Relaxed structures from a DFT study of interstitial O at the P core of the 30° Shockley partial in InP (F-43m)

They can include metastable forms and reference structures, such as a clean host or a free molecule. Learned potentials proposed many of the starting structures, and made any amorphous part.

The defect in the dipole's cell (In288OP288), relaxed in r2SCAN:
577
Lattice="22.3452 -20.4671 0.9988 21.172 20.4671 -0.9253 0 0 16.707" pbc="T T T"
P 13.005 9.786 -0.406
In 27.552 7.221 -0.253
P 27.517 9.778 -0.252
In 15.433 10.628 -0.275
In 29.912 10.648 -0.336
P 17.897 6.392 -0.229
P 25.145 6.376 -0.195
In 20.316 7.229 -0.192
P 20.284 9.784 -0.205
In 22.698 10.628 -0.199
P 15.465 13.19 -0.247
P 22.696 13.184 -0.156
In 17.888 14.04 -0.168
In 25.101 14.033 -0.19
In 25.222 3.82 -0.136
P 17.961 16.598 -0.072
P 25.118 16.589 -0.101
In 22.95 0.418 0.019
In 20.383 17.468 -0.048
In 27.999 -2.978 0.233
In 13.579 -3.05 0.257
P 30.53 -7.229 0.39
P 32.976 -3.742 0.369
In 11.191 -6.565 0.478
In 32.95 -6.322 0.483
P 11.243 -4.048 0.467
P 8.746 -7.275 0.628
In 6.335 -3.018 0.758
In 35.415 -2.929 0.852
P 6.414 -0.458 0.927
In 4.065 0.451 0.997
P 42.957 -0.442 1.112
In 40.563 0.424 1.175
P 35.619 -0.397 1.285
P 4.399 2.995 1.257
In 6.833 3.878 1.306
P 6.911 6.426 1.416
P 10.223 -0.717 1.502
In 35.924 3.885 1.522
P 35.969 6.437 1.561
In 9.363 7.2 1.618
P 11.89 2.864 1.72
P 33.52 3.128 1.692
In 31.147 7.289 1.706
P 31.132 9.836 1.735
In 11.794 10.67 1.664
In 14.288 3.813 1.839
P 14.239 6.372 1.761
P 28.763 6.388 1.83
In 16.663 7.222 1.85
P 16.65 9.781 1.824
In 26.311 10.623 1.843
P 19.188 2.977 1.948
In 28.828 3.827 1.889
P 21.526 6.378 1.903
In 23.938 7.222 1.894
P 23.903 9.778 1.886
In 19.07 10.63 1.883
P 19.088 13.188 1.924
P 26.301 13.18 1.884
In 21.502 14.043 1.942
P 31.266 -0.453 1.979
P 26.43 2.971 1.956
In 21.601 3.823 1.966
P 21.558 16.602 2.039
In 23.965 17.475 2.014
P 24.182 -0.439 2.105
In 12.45 0.365 2.053
In 19.363 0.428 2.125
In 26.582 0.417 2.069
P 16.965 -0.425 2.165
O 9.38 0.408 2.2
P 19.525 -17.484 2.303
In 21.93 -16.618 2.258
P 22.004 -14.06 2.339
In 24.419 -13.208 2.346
In 21.997 -6.391 2.335
P 21.933 -3.836 2.254
In 17.112 -2.978 2.284
In 24.346 -2.99 2.266
In 33.509 0.661 2.335
In 17.199 -13.194 2.4
P 17.204 -10.64 2.424
P 24.444 -10.649 2.372
In 19.611 -9.794 2.375
In 26.863 -9.799 2.417
P 19.586 -7.238 2.351
P 26.856 -7.241 2.382
In 14.758 -6.407 2.438
P 14.718 -3.85 2.388
P 29.234 -3.838 2.354
In 9.925 -3.132 2.446
In 31.654 -2.951 2.393
In 29.28 -6.395 2.458
P 31.728 -10.69 2.561
In 12.377 -9.818 2.567
P 12.361 -7.267 2.607
P 34.163 -7.221 2.6
In 7.53 -6.447 2.728
In 36.597 -6.401 2.829
P 7.533 -3.891 2.801
P 36.657 -3.842 2.923
In 39.102 -3.01 3.023
In 7.452 0.611 3.007
P 2.972 -0.432 3.12
P 39.368 -0.462 3.245
In 0.579 0.435 3.171
In 36.977 0.372 3.354
P 8.019 3.056 3.447
P 37.096 2.957 3.574
In 10.548 3.658 3.732
P 10.572 6.267 3.722
In 34.774 7.268 3.666
In 32.38 3.987 3.808
P 32.345 6.516 3.798
In 12.982 7.196 3.829
P 13 9.774 3.771
In 29.927 10.658 3.836
P 17.886 6.373 3.949
In 27.558 7.237 3.919
P 27.525 9.794 3.923
In 15.424 10.629 3.902
P 15.451 13.193 3.93
P 15.529 2.967 3.962
P 30.036 2.968 3.965
In 17.955 3.817 4.021
In 25.221 3.823 4.037
P 25.153 6.38 3.98
In 20.306 7.221 3.986
P 20.283 9.778 3.971
In 22.697 10.629 3.978
P 22.707 13.188 4.019
In 17.876 14.038 4.014
In 25.115 14.042 3.987
In 30.126 0.388 4.107
P 22.818 2.972 4.061
P 17.938 16.596 4.119
P 25.164 16.605 4.076
In 20.357 17.464 4.136
P 27.736 -0.451 4.195
P 20.593 -0.437 4.199
In 15.694 0.424 4.229
In 22.985 0.421 4.184
P 23.121 -17.474 4.345
In 20.726 -2.989 4.338
P 13.264 -0.443 4.349
In 18.313 -16.63 4.4
In 25.54 -16.611 4.352
P 25.625 -14.054 4.44
In 20.795 -13.209 4.433
P 23.21 -7.242 4.431
In 18.382 -6.395 4.442
P 18.324 -3.841 4.366
P 25.567 -3.844 4.373
In 27.987 -2.993 4.417
P 18.389 -14.067 4.475
In 28.044 -13.193 4.505
P 20.814 -10.649 4.461
P 28.087 -10.633 4.518
In 16.004 -9.802 4.523
In 23.227 -9.799 4.457
P 15.98 -7.25 4.51
In 25.628 -6.398 4.46
P 32.991 -3.73 4.542
In 13.482 -2.992 4.454
P 13.604 -10.656 4.621
In 30.52 -9.796 4.628
P 30.534 -7.223 4.566
In 11.117 -6.352 4.667
In 32.954 -6.313 4.658
P 11.053 -3.758 4.661
P 8.736 -7.255 4.806
In 6.402 -3.019 4.935
In 35.456 -2.971 5.023
P 6.621 -0.457 5.142
In 33.595 0.654 5.133
In 4.205 0.437 5.212
P 42.878 -0.443 5.304
In 40.487 0.426 5.378
P 4.405 2.995 5.444
P 35.84 -0.473 5.488
In 6.819 3.897 5.532
P 6.909 6.44 5.615
In 35.951 3.893 5.68
P 35.978 6.442 5.741
In 9.365 7.2 5.777
In 11.794 10.672 5.837
P 11.826 2.882 5.917
P 33.564 3.105 5.865
P 14.223 6.354 5.94
In 31.14 7.298 5.904
P 31.129 9.841 5.917
In 14.266 3.789 6.02
In 28.816 3.832 6.031
P 28.758 6.392 6.002
In 16.652 7.212 6.023
P 16.645 9.773 5.997
In 26.31 10.619 6.02
P 19.193 2.975 6.121
P 26.42 2.971 6.13
In 21.605 3.822 6.141
P 21.527 6.376 6.078
In 23.939 7.22 6.068
P 23.902 9.776 6.062
In 19.067 10.622 6.057
P 19.089 13.181 6.096
P 26.297 13.175 6.066
In 21.502 14.039 6.114
P 31.473 -0.382 6.182
P 21.56 16.598 6.205
In 23.967 17.471 6.18
P 16.99 -0.442 6.272
P 24.156 -0.444 6.296
In 19.379 0.426 6.261
In 26.545 0.417 6.269
In 21.913 -16.614 6.438
P 21.931 -3.84 6.44
In 17.106 -2.994 6.441
In 24.342 -2.994 6.447
P 19.506 -17.482 6.481
P 21.998 -14.057 6.517
In 24.412 -13.198 6.526
P 24.446 -10.64 6.549
P 19.586 -7.239 6.535
In 21.997 -6.394 6.516
P 14.714 -3.864 6.514
P 29.262 -3.815 6.527
In 12.098 0.402 6.53
In 17.207 -13.192 6.576
P 17.206 -10.638 6.608
In 19.613 -9.794 6.555
In 26.866 -9.789 6.599
P 26.866 -7.23 6.56
In 14.762 -6.418 6.596
In 29.292 -6.378 6.634
In 31.683 -2.906 6.569
P 31.729 -10.69 6.733
In 12.376 -9.826 6.7
P 12.362 -7.277 6.691
P 34.16 -7.22 6.776
In 7.526 -6.453 6.914
In 9.922 -3.092 6.896
In 36.594 -6.404 7.019
P 7.526 -3.905 7.014
P 36.644 -3.847 7.131
In 39.081 -2.995 7.214
P 2.955 -0.434 7.253
In 0.571 0.44 7.31
In 7.66 0.478 7.302
P 39.308 -0.443 7.47
In 36.916 0.451 7.61
P 8.072 2.993 7.602
P 9.918 -0.619 7.736
P 37.096 3.006 7.765
In 34.762 7.277 7.841
In 10.556 3.747 7.94
P 10.572 6.325 7.905
P 13.004 9.788 7.946
In 32.365 3.904 7.955
P 32.353 6.458 7.964
In 12.995 7.215 8.007
In 29.909 10.643 8.017
P 15.553 2.973 8.13
P 30 3.001 8.13
P 17.893 6.386 8.122
In 27.55 7.219 8.1
P 20.283 9.781 8.148
P 27.514 9.775 8.101
In 15.433 10.629 8.079
P 15.464 13.19 8.107
In 30.183 0.454 8.211
P 22.815 2.969 8.24
In 17.968 3.834 8.19
In 25.222 3.819 8.217
P 25.144 6.374 8.159
In 20.313 7.226 8.161
In 22.697 10.627 8.154
P 22.698 13.184 8.197
In 17.887 14.04 8.187
In 25.104 14.034 8.164
P 27.791 -0.435 8.34
P 17.959 16.597 8.284
P 25.13 16.59 8.254
In 20.379 17.467 8.312
P 20.55 -0.434 8.382
In 15.861 0.44 8.366
In 22.951 0.416 8.371
P 23.115 -17.472 8.519
In 25.532 -16.603 8.528
P 18.303 -3.838 8.543
P 25.581 -3.836 8.548
In 20.709 -2.986 8.513
P 13.523 -0.487 8.452
In 18.325 -16.62 8.588
P 25.622 -14.047 8.615
In 20.798 -13.206 8.614
P 20.82 -10.648 8.639
In 23.233 -9.797 8.637
P 23.219 -7.24 8.608
In 18.369 -6.394 8.619
In 25.635 -6.391 8.636
In 13.551 -3.041 8.624
In 28.001 -2.979 8.586
P 18.392 -14.061 8.655
In 28.043 -13.189 8.699
P 28.085 -10.632 8.703
In 15.988 -9.8 8.7
P 15.962 -7.244 8.688
P 30.53 -7.228 8.743
P 32.976 -3.741 8.722
P 13.577 -10.633 8.795
In 30.519 -9.801 8.803
In 11.178 -6.567 8.829
In 32.95 -6.321 8.836
P 11.225 -4.05 8.823
P 8.738 -7.282 8.982
In 6.345 -3.004 9.111
In 35.415 -2.927 9.206
P 6.385 -0.442 9.286
In 4.051 0.476 9.385
P 42.943 -0.443 9.484
In 40.553 0.424 9.537
P 35.618 -0.396 9.639
P 4.399 3.011 9.617
In 6.852 3.843 9.691
P 6.917 6.399 9.789
In 35.924 3.884 9.875
P 35.969 6.435 9.913
P 9.975 -0.636 9.983
P 33.519 3.127 10.046
In 9.358 7.209 9.971
In 11.795 10.673 10.017
P 11.893 2.922 10.063
P 14.245 6.383 10.113
In 31.146 7.287 10.059
P 31.131 9.834 10.088
In 14.305 3.826 10.189
In 28.828 3.827 10.242
P 28.763 6.387 10.183
In 16.67 7.228 10.202
In 23.938 7.224 10.247
P 16.654 9.786 10.177
P 23.905 9.78 10.239
In 19.074 10.632 10.236
In 26.313 10.626 10.197
P 26.308 13.183 10.236
P 31.264 -0.454 10.333
P 19.187 2.976 10.298
P 26.43 2.971 10.309
In 21.6 3.823 10.317
P 21.526 6.378 10.255
P 19.092 13.19 10.277
In 21.506 14.044 10.296
In 26.586 0.417 10.421
P 21.566 16.602 10.393
In 23.976 17.471 10.369
P 16.961 -0.431 10.508
P 24.187 -0.44 10.454
In 12.253 0.407 10.457
In 19.358 0.427 10.47
In 21.922 -16.615 10.621
P 21.936 -3.839 10.605
In 17.111 -2.985 10.633
In 24.347 -2.99 10.617
P 19.519 -17.483 10.661
P 21.999 -14.058 10.698
In 24.413 -13.204 10.709
P 24.443 -10.646 10.731
In 19.611 -9.796 10.727
P 19.589 -7.241 10.703
P 26.855 -7.237 10.741
In 21.999 -6.393 10.687
P 14.718 -3.856 10.734
P 29.235 -3.839 10.708
In 31.654 -2.951 10.747
In 33.507 0.661 10.689
In 17.199 -13.197 10.752
P 17.204 -10.643 10.775
In 26.861 -9.793 10.782
In 14.759 -6.412 10.787
In 29.28 -6.395 10.813
In 9.967 -3.105 10.81
P 31.727 -10.684 10.915
In 12.378 -9.826 10.915
P 12.363 -7.277 10.948
P 34.162 -7.219 10.953
In 7.535 -6.433 11.079
P 7.563 -3.88 11.145
In 36.596 -6.4 11.183
In 7.829 0.428 11.205
P 36.655 -3.841 11.277
In 39.1 -3.01 11.379
P 2.971 -0.437 11.488
In 0.582 0.438 11.536
P 39.361 -0.462 11.605
In 36.973 0.373 11.712
P 8.139 2.933 11.753
P 37.092 2.957 11.93
In 34.774 7.266 12.019
In 10.602 3.729 12.097
P 10.586 6.312 12.08
P 13.006 9.787 12.124
In 32.378 3.987 12.162
P 32.344 6.516 12.152
In 13.003 7.214 12.185
In 29.926 10.659 12.189
P 15.536 2.972 12.312
P 30.035 2.968 12.318
P 17.891 6.376 12.302
P 25.153 6.382 12.333
In 20.311 7.224 12.339
In 27.558 7.237 12.273
P 20.288 9.782 12.325
P 27.525 9.794 12.276
In 15.431 10.637 12.255
In 22.703 10.634 12.331
P 15.455 13.2 12.284
In 25.127 14.052 12.339
P 22.819 2.974 12.413
In 17.962 3.82 12.373
In 25.222 3.825 12.389
P 22.717 13.194 12.373
In 17.88 14.041 12.367
P 25.196 16.615 12.425
P 27.735 -0.451 12.549
P 20.604 -0.438 12.537
In 22.993 0.423 12.531
In 30.125 0.388 12.461
P 17.942 16.598 12.472
In 20.361 17.464 12.488
In 15.689 0.426 12.558
P 23.127 -17.472 12.702
In 25.547 -16.608 12.714
P 18.329 -3.845 12.713
P 25.565 -3.84 12.728
In 20.729 -2.99 12.687
P 13.261 -0.446 12.66
In 18.309 -16.629 12.758
P 18.385 -14.066 12.831
P 25.626 -14.051 12.798
In 20.79 -13.207 12.79
P 20.811 -10.648 12.817
In 23.224 -9.797 12.814
P 23.208 -7.24 12.787
In 18.384 -6.398 12.792
In 25.626 -6.393 12.815
In 13.49 -2.998 12.801
In 27.987 -2.993 12.771
In 28.052 -13.205 12.87
P 28.089 -10.643 12.876
In 16.004 -9.807 12.874
P 15.983 -7.257 12.857
P 30.534 -7.224 12.921
P 32.989 -3.73 12.897
P 13.604 -10.658 12.972
In 30.519 -9.797 12.985
In 11.124 -6.376 13.01
In 32.953 -6.314 13.013
P 11.076 -3.79 13.005
P 8.736 -7.255 13.157
In 6.438 -2.988 13.278
In 35.454 -2.971 13.377
P 6.753 -0.431 13.41
In 4.305 0.43 13.515
In 33.593 0.654 13.487
P 42.876 -0.444 13.661
In 40.487 0.428 13.735
P 35.836 -0.473 13.844
P 4.447 2.986 13.782
In 6.889 3.813 13.842
P 6.934 6.378 13.949
In 35.949 3.895 14.035
P 35.976 6.444 14.097
In 9.368 7.2 14.145
P 33.562 3.105 14.219
In 11.795 10.672 14.193
P 11.858 2.894 14.267
P 14.235 6.364 14.295
In 31.139 7.299 14.258
P 16.65 9.78 14.35
P 31.129 9.843 14.27
In 14.288 3.8 14.377
In 28.816 3.832 14.385
P 21.53 6.38 14.432
P 28.757 6.392 14.356
In 16.661 7.22 14.377
In 23.942 7.223 14.421
P 23.904 9.779 14.416
In 19.072 10.627 14.41
In 26.312 10.622 14.374
P 19.094 13.185 14.448
P 26.301 13.178 14.42
P 31.47 -0.382 14.536
P 19.198 2.979 14.475
P 26.42 2.972 14.483
In 21.609 3.826 14.494
In 21.508 14.043 14.465
In 23.98 17.475 14.518
P 17.02 -0.44 14.587
P 24.154 -0.441 14.65
In 19.403 0.43 14.598
In 26.544 0.418 14.623
P 21.571 16.602 14.555
P 19.507 -17.481 14.835
In 21.915 -16.614 14.792
P 21.929 -3.837 14.794
In 17.118 -2.991 14.788
In 24.341 -2.99 14.801
In 12.149 0.4 14.83
P 21.996 -14.056 14.872
In 17.205 -13.19 14.931
In 24.409 -13.197 14.881
P 24.444 -10.639 14.903
In 19.61 -9.792 14.91
In 26.864 -9.787 14.95
P 19.584 -7.236 14.89
P 26.865 -7.228 14.913
In 14.768 -6.426 14.942
In 21.995 -6.392 14.871
P 14.73 -3.874 14.854
P 29.261 -3.815 14.882
In 31.682 -2.906 14.923
P 17.204 -10.637 14.963
P 12.366 -7.282 15.043
In 29.292 -6.377 14.989
P 31.73 -10.691 15.09
In 12.378 -9.83 15.054
P 34.16 -7.22 15.13
In 9.942 -3.127 15.22
In 7.53 -6.447 15.268
In 36.594 -6.404 15.373
P 7.533 -3.899 15.367
P 36.644 -3.847 15.484
In 39.082 -2.995 15.566
P 2.998 -0.43 15.555
In 0.603 0.438 15.645
In 7.732 0.448 15.657
P 39.307 -0.443 15.823
P 10.017 -0.653 15.958
In 36.916 0.452 15.964
P 8.098 2.971 15.964
P 37.096 3.007 16.118
In 34.761 7.28 16.197
In 10.579 3.722 16.302
In 32.364 3.905 16.31
P 10.579 6.307 16.263
P 32.352 6.459 16.318
In 12.996 7.213 16.362
P 15.564 2.979 16.49
P 29.999 3.002 16.484
In 17.975 3.842 16.547
In 30.181 0.454 16.565
P 22.816 2.971 16.595
P 13.632 -0.503 16.715
P 20.548 -0.43 16.736
P 27.788 -0.434 16.695
In 15.941 0.451 16.692
P 23.132 -17.474 16.863
In 18.325 -16.619 16.941
In 25.554 -16.615 16.865
P 18.302 -3.832 16.898
P 25.579 -3.834 16.902
In 20.709 -2.982 16.868
P 18.391 -14.059 17.01
P 25.629 -14.056 16.959
In 20.797 -13.204 16.968
In 28.052 -13.202 17.017
P 20.818 -10.646 16.993
P 28.088 -10.641 17.042
In 23.231 -9.795 16.99
P 15.96 -7.241 17.044
P 23.217 -7.238 16.962
In 18.367 -6.389 16.974
In 25.634 -6.389 16.989
In 15.987 -9.797 17.056
P 13.576 -10.629 17.154
In 30.519 -9.802 17.158
